Calculations on the reaction O-H* + WF6 → O-WF5* + HF (first ligand exchange) on monoclinic HfO2(-111) hydroxylated to 2.3 terminal OH/nm² and 2.3 bridging OH/nm², with 2.3 H2O/nm² (1.31 nm² supercell) with r2SCAN+rVV10 (remark: this method missed its lab check on barriers; a higher saddle may lie on the way) yield a ΔE‡ relative to the adsorbed reactants of 1.11 eV and a TS energy relative to isolated reactants of -1.68 eV. Calculations on the reaction Ti(NMe2)3* → Ti(NMe2)2* + NMe2* (further dissociation; following Ti(NMe2)4 → Ti(NMe2)3* + NMe2*; the grafted Ti is bonded to three N of the surface) on bare β-Si3N4(0001) (1.50 nm² supercell) with rev-vdW-DF2//r2SCAN+rVV10 (remark: not checked against measurements; the saddle may be that of another motion) yield an activation barrier from the start of the path of 0.62 eV and a reverse activation energy of 0.02 eV. With HSE06-D3(BJ)//r2SCAN+rVV10 with a ωB97M-V cluster correction, we obtain for the etch step (*O)3Si(OH) + H2O(g) → (*O)2Si(OH)2 + *OH (H2O breaking the Si-O back bond, with a neighbouring group of the surface as the proton's relay) on α-cristobalite SiO2(101) with a surface NH2 density of 4.9 nm⁻² (1.63 nm² surface cell) (remark: r2SCAN+rVV10 missed its lab check on barriers; a higher saddle may lie on the way; the surface is metastable, as it has a lower form) a reaction barrier measured from the adsorbed initial state of 1.84 eV, a TS energy relative to isolated reactants of 1.32 eV and a reverse activation energy of 1.29 eV. With RPBE//r2SCAN+rVV10, we obtain for the etch step (*Ge)GeH2Cl → *GeH + GeHCl(g) (GeHCl leaving) on Ge(111) surface with each topmost Ge atom bonded to one H atom (1.25 nm² surface cell) (remark: r2SCAN+rVV10 missed its lab check on barriers; the saddle covers only part of the step) an energy barrier of 1.44 eV and an overall barrier height (greatest energy of any state above any preceding one, desorption steps included) of 1.44 eV. With rev-vdW-DF2//r2SCAN+rVV10, we obtain for the reaction GeH3SiH3(g) → GeH3* + SiH3* (dissociative adsorption; GeH3 goes to the Si adatom and SiH3 to the Si rest atom) at an adatom and the nearest rest atom (bare Si and bare Si) on clean Si(111)-2×2 with adatoms (1.54 nm² cell) (remark: r2SCAN+rVV10 missed its lab check on barriers) an activation energy with respect to the adsorbed reactant of 0.47 eV, an ETS relative to separated reactants of 0.07 eV, a reverse activation energy of 2.05 eV and an effective energy barrier (largest climb from any state to any later state on the path) of 0.47 eV. With HSE06-D3(BJ)//r2SCAN+rVV10, we obtain for the reaction SiF4(g) → SiF3* + F* (dissociative adsorption) at the two atoms of one dimer (bare Si and bare Si) on otherwise H-covered cubic SiC(001)-2×1 (3C polytype) (1.52 nm² surface cell) (remark: r2SCAN+rVV10 missed its lab check on barriers) an activation energy with respect to the adsorbed reactant of 0.10 eV, an ETS relative to separated reactants of -0.28 eV, a reverse activation energy of 2.74 eV and an effective energy barrier (largest climb from any state to any later state on the path) of 0.10 eV. With rev-vdW-DF2//r2SCAN+rVV10, we obtain for the reaction TiCl4 → TiCl3* + Cl* (dissociative adsorption) on adsorbate-free β-Ga2O3(010) (1.37 nm² surface cell) (remark: r2SCAN+rVV10 missed its lab check on barriers; a higher saddle may lie on the way; a lower path may exist; other bonds change too; the saddle covers only a later part of the step) an activation energy from the start of the reaction path of 0.03 eV and an ETS relative to separated reactants of -2.88 eV. Calculations on the etch step (*Ge)2(*SiH)Ge• + COF2(g) → (*Ge)2(*SiH)GeF + COF(g) (the dangling bond taking F from COF2) on Si0.5Ge0.5(100)(2×1) with two H per dimer (one on each atom) (1.22 nm² surface cell) with HSE06-D3(BJ)//r2SCAN+rVV10 (remark: this method missed its lab check on barriers; one random arrangement of the alloy; semilocal DFT tends to lower or remove radicals' barriers) yield a reaction barrier measured from the adsorbed initial state of 1.46 eV, a TS energy relative to isolated reactants of 1.25 eV, a backward barrier from the surface-bound products of 0.93 eV and an overall barrier height (greatest energy of any state above any preceding one, desorption steps included) of 1.46 eV.